Q: What does r²SCAN give for CaHfO3 (Pm-3m, #221) (fixed CaTiO3 cell)?
A: The hole effective mass mh* harmonically averaged over directions is 0.531 mₑ.

Task: estimate the PW91 result for ordered Sn0.5Ge0.1Si0.4 (Imm2, #44).
Answer: hole effective mass mh* harmonically averaged over directions 0.079 mₑ